{"compound": "TlSe-type InGaSe2", "space_group": "I4/mcm", "method": "r2SCAN meta-GGA", "volume [Å³/atom]": 26.1}
{"compound": "intermetallic MgAu2Ga", "space_group": "P63/mmc, #194", "system": "(10-13) facet", "method": "r2SCAN+rVV10", "work function [eV]": 4.42}
{"compound": "FeAl24B7N32", "space_group": "P1, #1", "method": "r2SCAN meta-GGA", "remark": "the magnetic order is undecided", "largest atomic moment [μB]": 3.53, "magnetisation [T]": 0.09, "lead of parallel spins over the best other order [meV per magnetic atom]": 0.0}
{"compound": "BaMg4Ge2 (barium magnesium germanide)", "space_group": "Cmmm, #65", "method": "DFT (PBEsol)", "net moment [μB/atom]": 0.00}
{"compound": "RhAs2 (rhodium arsenide)", "space_group": "P21/c, #14", "method": "HSE06 hybrid DFT", "calculated band gap [eV]": 0.73, "observed": "optical gap 1.15 eV (powder, 298 K, diffuse reflectance)"}
{"compound": "Sc4In2O9 (scandium indium oxide)", "space_group": "P-3c1, #165", "method": "HSE06 hybrid DFT", "calculated least direct gap [eV]": 5.43}
{"compound": "Ti3N2 (titanium nitride)", "space_group": "Immm, #71", "system": "(0 0 1) facet", "method": "r2SCAN meta-GGA", "surface energy [J/m2]": 1.84}
{"compound": "K2CuNbSe4 (potassium copper niobium selenide)", "space_group": "Fddd, #70", "method": "a fit to the RPA's screening (on r2SCAN's bands)", "inverse range of the screening [Å⁻¹]": 1.18}